{"compound": "YRu2GeC", "space_group": "Cmcm", "method": "DFT-HSE06", "formation energy [eV/atom]": -0.62}
{"compound": "cubic Zr4OsRu3Fe4Sn4", "space_group": "#215", "method": "DFT-HSE06", "formation energy [eV/atom]": -0.28}
{"compound": "monoclinic ordered ZrS0.2Se1.8", "space_group": "#8", "method": "r2SCAN+rVV10", "remark": "doubtful: it includes the strain energy of another functional's geometry", "formation energy [eV/atom]": -1.60}
{"compound": "monoclinic Ta3Mo", "space_group": "#12", "method": "PET-MAD-S 1.6 (machine-learned potential)", "formation energy [eV/atom]": -0.10}
{"compound": "tetragonal Y2Au2Bi", "space_group": "#127", "method": "DFT-PBEsol", "formation energy [eV/atom]": -0.85}
{"compound": "monoclinic As2S3", "space_group": "#12", "method": "PET-OMat-S+D3(BJ) (machine-learned potential)", "formation energy [eV/atom]": -0.20, "measured": "As2S3 (amorphous): formation enthalpy = -66.9 kJ/mol (298.15 K)"}
{"compound": "tetragonal In2AlTe4", "space_group": "#121", "method": "DFT-PBEsol", "formation energy [eV/atom]": -0.25}
{"compound": "monoclinic AuAsTe", "space_group": "#12", "method": "DFT-r2SCAN", "formation energy [eV/atom]": 0.01}
{"compound": "Sc5SiS5", "space_group": "C2/m", "method": "DFT-PBEsol", "formation energy [eV/atom]": -1.81}
{"compound": "orthorhombic TiTaNi2Al4", "space_group": "#25", "method": "DFT (LDA)", "formation energy [eV/atom]": -0.34}
{"compound": "rhombohedral Cd2HgO3", "space_group": "#166", "method": "OFR2", "remark": "doubtful: it includes the strain energy of another functional's geometry", "formation energy [eV/atom]": -0.89}
{"compound": "hexagonal LaZnSi", "space_group": "#194", "method": "DFT (LDA)", "remark": "doubtful: it includes the strain energy of another functional's geometry", "formation energy [eV/atom]": -0.64}
{"compound": "Ca2La2InSnGe4", "space_group": "P2/m", "method": "DFT-PBEsol", "formation energy [eV/atom]": -0.73}
{"compound": "trigonal MgHgBeS3", "space_group": "#156", "method": "r2SCAN+rVV10", "remark": "doubtful: it includes the strain energy of another functional's geometry", "formation energy [eV/atom]": -0.94}
{"compound": "tetragonal ordered La2Hf0.5Zr0.5RuAs2O2", "space_group": "#121", "method": "TM", "formation energy [eV/atom]": -2.08}
{"compound": "cubic Co3Si7", "space_group": "#229", "method": "r2SCAN+rVV10", "formation energy [eV/atom]": -0.27}